harmonic transition-state theory on RPBE//rev-vdW-DF2 predicts that the reaction Mo(C2H5)F5* + H* → MoF5* + C2H6* on the Mo(110) surface (remark: only an estimate, as no saddle converged; a reactant or product has no intact minimum) has a log10 of the backward rate constant in s⁻¹ (300 °C, per site at unit coverages) of -8.3.
DFT-PBEsol predicts that hydrogen in an interstitial position in monoclinic ZrO2 (No. 14) (in the lowest form on its migration path) (remark: not checked against measurements) has a relaxation volume (charge -1, Fermi level at the valence band top) of 6.2 Å³ and a relaxation volume (charge -1, Fermi level at the conduction band bottom) of 5.2 Å³.
PBE0-D3(BJ) predicts that the gas-phase reaction RuI3 → RuI2 + I (remark: not checked against measurements; spin-orbit coupling is treated only roughly) has a reaction enthalpy at 298 K of 164.8 kJ/mol and a reaction entropy at 298 K and 1 bar of 106 J/(mol K).
DD-r2SCAN gives technetium on the gallium site in monoclinic Ga2O3 (on the Ga site with 6 O neighbours at a mean 2.00 Å, net spin 1 μB at charge +3 and 2 μB at charge +2, in a metastable form at charge +3) (remark: such values missed their lab check) a relaxation energy (charge +3, from the geometry of charge +2) of 0.95 eV, a Huang Rhys factor (charge +3, from the geometry of charge +2) of 25, an effective phonon energy (charge +3, along the +3/+2 configuration coordinate) of 30 meV, a relaxation energy (charge +2, from the geometry of charge +3) of 1.08 eV, a Huang Rhys factor (charge +2, from the geometry of charge +3) of 28 and an effective phonon energy (charge +2, along the +3/+2 configuration coordinate) of 32 meV.
DFT (r2SCAN) gives polar orthorhombic (Pca21) ZrO2 with Y on 6.25% of the cation sites and Ta on 6.25% of the cation sites ((001) film at +2% biaxial strain, one quasi-random Zr28Y2Ta2O64 cell, uniform polarization reversal with oxygen crossing the cation planes, through Pbcm) (remark: not checked against measurements) a switching barrier of 157.0 meV per formula unit, an energy of the reversed state relative to the start, with the dopants left in place of -0.4 meV per formula unit and a spontaneous polarization (half the charge switched along c) of 73.7 μC/cm².
PBEsol + defect scattering theory gives germanium on the silicon site in TiSi2 (No. 70) (with a the shortest axis and c the longest) (remark: not checked against measurements) a residual resistivity in the dilute limit (averaged over directions) of 0.281 μΩ cm per at.%.
DD-PBE0 on HSE06 geometries gives fluorine on the carbon site paired with oxygen in an interstitial position in 4H-SiC (No. 186) (4H polytype, charge 0, spin 1/2, on the quasi-cubic site of C, about Cs symmetry, nucleus: Si with 4 C at 1.89 to 1.91 Å, 3.15 Å from the atom with the most spin) (remark: probably depends on the cell's size; the isotropic part lacks core polarization) an isotropic ²⁹Si hyperfine coupling a of -105 MHz and an axial ²⁹Si hyperfine coupling b (A∥ = a + 2b) of -0.71 MHz.
r2SCAN+rVV10 gives the reaction Hf(MeCp)2Me(OMe) → Hf(MeCp)2(OMe)* + Me* (Hf(MeCp)2Me(OMe) = methoxo(methyl)bis(methylcyclopentadienyl)hafnium) at a full inhibitor layer of 3-hexyne (bound by hexyne → C6H9* + ½ H2; 2.7 per nm²) on clean copper (111) surface (1.48 nm² cell) (remark: an unconfirmed saddle; the inhibitors move aside, over an unknown barrier) a reacting Hf-C distance at the transition state of 3.44 Å and a reacting C-Cu distance at the transition state of 2.11 Å.
transition-state theory on r2SCAN+rVV10 gives Si2Cl6 adsorbed on a full inhibitor layer of (dimethylamino)trimethylsilane (bound by SiMe3(NMe2) + H* → SiC3H9* + C2H7N; 2.8 per nm²), less one molecule per cell, on OH-terminated amorphous SiO2 (4.1 OH nm⁻²) (1.45 nm² cell) (remark: not checked against measurements; one patch of a glass that a learned potential made; the slab has a lower form; with estimated vibrations) a log10 of the rate constant of molecular desorption in s⁻¹ (250 °C) of 12.8.
PBEsol on r2SCAN geometries gives zinc on a rhodium site at a coherent twin boundary (CTB) on (111) in Rh (No. 225) (remark: not checked against measurements) a segregation energy (on the site nearest the fault plane, negative if bound) of -0.089 eV.
PBE0-D3(BJ)/SMD//B3LYP-D4 gives the aqueous cleavage of the Si-O bond of Si(OH)2-O in the ring Si(OH)2O(SiH2O)3 (a cluster model of SiO2) by acid hydrolysis with H3O⁺ (3 further explicit waters, etchant at 1 mol/L, associative path) (remark: this method missed its lab check; probably too high, as the hydronium must stay beside the bond) a Gibbs energy of the reactant complex relative to the separated reactants (25 °C) of 32.3 kJ/mol, a Gibbs energy of the first intermediate relative to the separated reactants (adduct, 25 °C) of 86.2 kJ/mol, a Gibbs energy of the second intermediate relative to the separated reactants (adduct, 25 °C) of 89.5 kJ/mol, a Gibbs energy of the third transition state relative to the separated reactants (Si-O breaks and H transfer, 25 °C) of 88.1 kJ/mol and a Gibbs energy of the product complex relative to the separated reactants (25 °C) of 48.0 kJ/mol.
DD-r2SCAN gives an oxygen interstitial in HfO2 (No. 29) (in its lowest form at each charge) (remark: not checked against measurements) a lowest principal value of the elastic dipole (positive if it expands the crystal) (charge 0) of 0.8 eV, a middle principal value of the elastic dipole (positive if it expands the crystal) (charge 0) of 10.1 eV and a highest principal value of the elastic dipole (positive if it expands the crystal) (charge 0) of 16.7 eV.
DFT-PBEsol predicts that polar orthorhombic (Pca21) ZrO2 with Sr on 3.12% of the cation sites and Ta on 6.25% of the cation sites (stress-free, one quasi-random Zr29Ta2SrO64 cell, single domain, axis 1 the long one and 3 along the polarization as counted from fluorite) (remark: not checked against measurements) has a piezoelectric constant d33 of -2.5 pm/V, a piezoelectric constant d31 of -3.0 pm/V, a piezoelectric constant d32 of -2.8 pm/V, a piezoelectric constant d15 of -2.9 pm/V, a piezoelectric constant d24 of 10.4 pm/V and a piezoelectric constant d33,f of a clamped film (along c) of -4.43 pm/V.
DFT (r2SCAN) predicts that interstitial F at the (011) twin boundary in MnP-type NiSi (most stable site, one solute atom per 0.66 nm²) has a shortest F-Si distance from the solute of 1.63 Å, a shortest F-Ni distance from the solute of 2.02 Å, a Bader charge of the F solute of -0.92 e and a Voronoi volume of the F solute of 12.1 Å³.
r2SCAN ΔSCF on r2SCAN+rVV10 geometries gives a C atom (bonded to H and 2 C, and to Ir of the surface; one of 3 alike) of intact adsorbed pyridine on adsorbate-free Ir(111) (coverage 0.98 per nm²) (remark: its lab check passed, but had no case like this) a core-level C 1s binding energy (from the Fermi level, calibrated to one measured line) of 284.22 eV.
LAK + Boltzmann transport with a constant mean free path predicts that Rh3Se8 (No. 148) (r2SCAN structure) (remark: not checked against measurements) has a transverse orbital magnetoresistance Δρ/ρ (averaged over three axes, with field times mean free path at 100 T nm) of 0.60 %, a transverse orbital magnetoresistance Δρ/ρ (averaged over three axes, with field times mean free path at 1000 T nm) of 30 %, a longitudinal orbital magnetoresistance Δρ/ρ (averaged over three axes, with field times mean free path at 100 T nm) of 0.42 % and a longitudinal orbital magnetoresistance Δρ/ρ (averaged over three axes, with field times mean free path at 1000 T nm) of 12 %.